Calculated properties

r²SCAN+rVV10 and HSE06 gives Bi2AuF12 (P-1) an electronic permittivity of 2.80, an ionic permittivity of 3.29, a refractive index of 1.67, a birefringence of 0.090, a reflectance below the gap of 0.064 and an electronic polarisability of 19.4 Å³ per formula unit.
r²SCAN predicts that monoclinic SrHfSiO₅ (C2/c, No. 15) has an electronic permittivity of 3.33, an ionic permittivity of 19.3, a refractive index of 1.83, a birefringence of 0.074, a reflectance below the gap of 0.085 and an electronic polarisability of 11.2 Å³ per formula unit.
r²SCAN predicts that monoclinic AuGeAs (C2, No. 5) has an electronic permittivity of 24.5, an ionic permittivity of 2.54, a refractive index of 4.95, a birefringence of 1.872, a reflectance below the gap of 0.441 and an electronic polarisability of 13.8 Å³ per formula unit.
r²SCAN and r²SCAN+rVV10 predicts that monoclinic Sb₄Se₃S₃ (P2₁/m, No. 11) has an electronic permittivity of 12.3, an ionic permittivity of 49.4, a refractive index of 3.51, a birefringence of 0.889, a reflectance below the gap of 0.310 and an electronic polarisability of 49.9 Å³ per formula unit.
r²SCAN gives Bi2GeO5 (Cm) an electronic permittivity of 4.52, an ionic permittivity of 16.1, a refractive index of 2.13, a birefringence of 0.287, a reflectance below the gap of 0.130 and an electronic polarisability of 16.8 Å³ per formula unit.
r²SCAN predicts that minium (Pb₃O₄) has an electronic permittivity of 5.26, an ionic permittivity of 10.4, a refractive index of 2.29, a birefringence of 0.030, a reflectance below the gap of 0.154 and an electronic polarisability of 18.4 Å³ per formula unit. Measurements on Pb3O4 (P42/mbc) find a refractive index of 2.42 (at 589 nm) and a size of the birefringence of 0.01 (tetragonal, at 589 nm).
HSE gives monoclinic Ag₂Mg₂TeO₆ (C2/m, No. 12) an electronic permittivity of 3.41, a refractive index of 1.85, a birefringence of 0.069, a reflectance below the gap of 0.088 and an electronic polarisability of 16.1 Å³ per formula unit.
r²SCAN predicts that orthorhombic CaInGaO₄ (Cmcm, No. 63) has an electronic permittivity of 3.69, an ionic permittivity of 8.46, a refractive index of 1.92, a birefringence of 0.125, a reflectance below the gap of 0.100 and an electronic polarisability of 10.9 Å³ per formula unit.
HSE predicts that BaC2S2O6F6 (C2/c) has an electronic permittivity of 2.20, a refractive index of 1.48, a birefringence of 0.028, a reflectance below the gap of 0.038 and an electronic polarisability of 15.8 Å³ per formula unit.
r²SCAN and r²SCAN+rVV10 gives orthorhombic RbCdBr₃ (Pnma, No. 62) an electronic permittivity of 3.41, an ionic permittivity of 3.90, a refractive index of 1.85, a birefringence of 0.051, a reflectance below the gap of 0.089 and an electronic polarisability of 16.4 Å³ per formula unit.
HSE predicts that double perovskite Ca₂MgWO₆ has an electronic permittivity of 3.87, a refractive index of 1.97, a birefringence of 0.024, a reflectance below the gap of 0.106 and an electronic polarisability of 13.5 Å³ per formula unit.
HSE predicts that hexagonal K₆MgO₄ (P6₃mc, No. 186) has an electronic permittivity of 2.77, a refractive index of 1.66, a birefringence of 0.010, a reflectance below the gap of 0.062 and an electronic polarisability of 18.0 Å³ per formula unit.
r²SCAN predicts that La2InRhO6 (P21/c) has an electronic permittivity of 5.60, an ionic permittivity of 14.2, a refractive index of 2.37, a birefringence of 0.037, a reflectance below the gap of 0.165 and an electronic polarisability of 19.2 Å³ per formula unit.
HSE gives trigonal ZnO (P3m1, No. 156) an electronic permittivity of 3.77, a refractive index of 1.94, a birefringence of 0.006, a reflectance below the gap of 0.102 and an electronic polarisability of 2.70 Å³ per formula unit. Experiment gives ZnO (wurtzite, P63mc) an electronic permittivity of 3.7 (298 K). Experiment gives ZnO (zincite, P63mc) a refractive index of 2.004 (at 589 nm) and a size of the birefringence of 0.016 (at 589 nm, natural crystal, 99.63% ZnO).
r²SCAN gives tetragonal PbZrO₃ (P4mm, No. 99) (remark: has imaginary modes) an electronic permittivity of 5.55, a refractive index of 2.35, a birefringence of 0.062, a reflectance below the gap of 0.163, an electronic polarisability of 10.5 Å³ per formula unit and a highest polar longitudinal frequency of 700 cm-1. When PbZrO3 (Pbam) is measured, the electronic permittivity is 4.8 and the refractive index is 2.16 (at 589 nm, least principal value).
HSE predicts that rhombohedral MgS (R3m, No. 160) has an electronic permittivity of 3.73, a refractive index of 1.93, a birefringence of 0.011, a reflectance below the gap of 0.101 and an electronic polarisability of 5.16 Å³ per formula unit. Experimentally, MgS (Fm-3m) has a refractive index of 2.271 (at 589 nm, 298 K). Experimentally, MgS (rock-salt, Fm-3m) has an electronic permittivity of 5.11.
HSE predicts that orthorhombic LaGdO₃ (Pnma, No. 62) has an electronic permittivity of 4.09, a refractive index of 2.02, a birefringence of 0.061, a reflectance below the gap of 0.114 and an electronic polarisability of 9.56 Å³ per formula unit.
HSE gives MnCrO3 (P-1) an electronic permittivity of 5.58, a refractive index of 2.36, a birefringence of 0.273, a reflectance below the gap of 0.164 and an electronic polarisability of 7.23 Å³ per formula unit.
r²SCAN+U and PBEsol+U predicts that Ruddlesden-Popper Sr₃Mn₂O₇ has an electronic permittivity of 7.50, an ionic permittivity of 24.3, a refractive index of 2.74, a birefringence of 0.309, a reflectance below the gap of 0.216 and an electronic polarisability of 23.6 Å³ per formula unit.
r²SCAN and r²SCAN+rVV10 predicts that Sr2Bi2Se5 (P-3m1) has an electronic permittivity of 9.04, an ionic permittivity of 21.6, a refractive index of 3.01, a birefringence of 0.549, a reflectance below the gap of 0.251 and an electronic polarisability of 46.4 Å³ per formula unit.
r²SCAN predicts that monoclinic Zn₂MoO₄(SeO₃) (P2₁, No. 4) has an electronic permittivity of 3.57, an ionic permittivity of 5.11, a refractive index of 1.89, a birefringence of 0.033, a reflectance below the gap of 0.095 and an electronic polarisability of 16.8 Å³ per formula unit.
HSE predicts that Si2Se (Cmcm) has an electronic permittivity of 7.91, a refractive index of 2.81, a birefringence of 0.378, a reflectance below the gap of 0.226 and an electronic polarisability of 11.4 Å³ per formula unit.
r²SCAN+U and HSE06 predicts that monoclinic BaMgCrF₇ (P2₁/c, No. 14) has an electronic permittivity of 2.31, an ionic permittivity of 5.42, a refractive index of 1.52, a birefringence of 0.014, a reflectance below the gap of 0.043 and an electronic polarisability of 9.36 Å³ per formula unit.
HSE predicts that cubic ZrRuIrGa (F4̄3m, No. 216) has an electronic permittivity of 31.4, a refractive index of 5.60, a birefringence of 0.000, a reflectance below the gap of 0.486 and an electronic polarisability of 13.5 Å³ per formula unit.
r²SCAN gives trigonal Na₂TiF₆ (P321, No. 150) an electronic permittivity of 2.06, an ionic permittivity of 3.67, a refractive index of 1.44, a birefringence of 0.012, a reflectance below the gap of 0.032 and an electronic polarisability of 7.68 Å³ per formula unit. Experiment gives it a refractive index of 1.412 (at 589 nm, least principal value).
HSE predicts that Mn₂SiSe₄ olivine has an electronic permittivity of 6.65, a refractive index of 2.58, a birefringence of 0.133, a reflectance below the gap of 0.195 and an electronic polarisability of 25.1 Å³ per formula unit.
r²SCAN gives orthorhombic LiAlSe₂ (Pna2₁, No. 33) an electronic permittivity of 4.55, an ionic permittivity of 2.37, a refractive index of 2.13, a birefringence of 0.039, a reflectance below the gap of 0.131 and an electronic polarisability of 12.0 Å³ per formula unit.
r²SCAN gives tetragonal double perovskite Sr₂CaWO₆ (remark: has imaginary modes) an electronic permittivity of 4.02, a refractive index of 2.01, a birefringence of 0.018, a reflectance below the gap of 0.112, an electronic polarisability of 16.6 Å³ per formula unit and a highest polar longitudinal frequency of 760 cm-1.
HSE predicts that rhombohedral MgZnTe₂ (R3m, No. 160) has an electronic permittivity of 6.12, a refractive index of 2.47, a birefringence of 0.036, a reflectance below the gap of 0.180 and an electronic polarisability of 18.5 Å³ per formula unit.
HSE gives trigonal Y₂CF₂ (P3̄m1, No. 164) an electronic permittivity of 5.62, a refractive index of 2.37, a birefringence of 0.558, a reflectance below the gap of 0.165 and an electronic polarisability of 10.6 Å³ per formula unit.
r²SCAN and r²SCAN+rVV10 gives smirnite (Bi₂O₂(TeO₃)) an electronic permittivity of 5.16, an ionic permittivity of 26.2, a refractive index of 2.27, a birefringence of 0.065, a reflectance below the gap of 0.151 and an electronic polarisability of 18.1 Å³ per formula unit. Measurements on it find a refractive index of 2.35 (smirnite, at 589 nm, least principal value).
HSE gives CuC2S2O6F6 (P-1) an electronic permittivity of 2.29, a refractive index of 1.51, a birefringence of 0.064, a reflectance below the gap of 0.042 and an electronic polarisability of 14.9 Å³ per formula unit.